rev-vdW-DF2//r²SCAN+rVV10 predicts that an inhibitor layer of chlorotrimethylsilane (bound by SiMe3Cl + H* → SiC3H9* + HCl) on non-crystalline Si3N4 with 4.3 surface NH2 and 4.3 surface NH per square nanometer (1.16 nm² cell) (remark: r2SCAN+rVV10 missed its lab check on layers' densities and losses; one patch of a glass that a learned potential made; the full layer is unfavourable at 200 °C and 100 Pa; the slab has a lower form; this layer may not form) has a full-layer coverage, until sites run out or further molecules gain over 0.5 eV less than the first of 2.6 molecules per nm².